Task: estimate the r2SCAN+rVV10 result for Ga_Zn (next to 3 Pd) in Ba-Pd-Cu-Zn compound Ba4PdCuZn2 (P-6m2, No. 187) (on 1 of 8 sublattice sites).
Answer: electronic density of states near the Fermi level (within about 0.4 eV) 0.843 states/eV per atom

Q: What does MS-PBEl give for Ti4TaRu (C2/m)?
A: The electronic density of states near the Fermi level (within about 0.4 eV) is 1.126 states/eV per atom.

Q: What does LDA give for Zr_Mg in magnesium vanadium oxide (Mg2VO4) (Fd-3m, No. 227) (on 1 of 8 sublattice sites)?
A: The electronic density of states near the Fermi level (within about 0.4 eV) is 0.379 states/eV per atom, the DOS spin polarization near EF is 99.11 %, the total spin moment per cell is 6 Bohr magnetons and the largest local spin magnetic moment μ_spin is 1.459 Bohr magnetons.

Task: estimate the PBEsol result for neutral V_Pd (next to 2 Ca, 8 Pd and 2 Y) in Ca-Y-Pd compound CaYPd6 (P4/mmm, No. 123) (32 atoms/cell).
Answer: electronic density of states near the Fermi level (within about 0.4 eV) 0.715 states/eV per atom

Q: What does HSE06 give for Ta_Zr (site 2 of 5) in hafnium zirconium nitride (Hf3Zr5N8) (P3m1, No. 156) (doped with 6.67% tantalum)?
A: The electronic density of states near the Fermi level (within about 0.4 eV) is 0.209 states/eV per atom.

Q: What does r2SCAN give for the Ca-Mg-Zn compound Ca3Mg7Zn4 (C2/m, No. 12)?
A: The electronic density of states near the Fermi level (within about 0.4 eV) is 0.518 states/eV per atom.

Task: estimate the PBEsol result for a neutral O vacancy in Ca3InO (Pm-3m) (35-atom cell).
Answer: electronic density of states near the Fermi level (within about 0.4 eV) 0.606 states/eV per atom

Task: estimate the r2SCAN result for niobium tantalum nitride (Nb3Ta2N5) (Cm, No. 8).
Answer: electronic density of states near the Fermi level (within about 0.4 eV) 0.092 states/eV per atom

Q: What does AM05 give for neutral In_Te in yttrium indium telluride (Y10In3Te3) (P-62m, No. 189) (32 atoms/cell)?
A: The electronic density of states near the Fermi level (within about 0.4 eV) is 0.885 states/eV per atom.

Q: What does TM give for a neutral P-on-S antisite (site 3 of 3) in a sheet of AgP2VS6 (20-atom cell) (remark: not the ground state)?
A: The electronic density of states near the Fermi level (within about 0.4 eV) is 0.307 states/eV per atom, the DOS spin polarization near EF is 34.78 %, the total spin moment per cell is 3 Bohr magnetons and the largest local spin magnetic moment μ_spin is 1.432 Bohr magnetons.

Task: estimate the r2SCAN+D4 result for neutral Cu_i in barium copper oxide (BaCu2O3) (Cmmm, No. 65) (36 atoms/cell).
Answer: electronic density of states near the Fermi level (within about 0.4 eV) 0.302 states/eV per atom

Q: What does WC give for Zr_V (site 3 of 5) in V-Mo compound V9Mo2 (C2/m, No. 12) (doped with 11.1% zirconium)?
A: The electronic density of states near the Fermi level (within about 0.4 eV) is 1.353 states/eV per atom.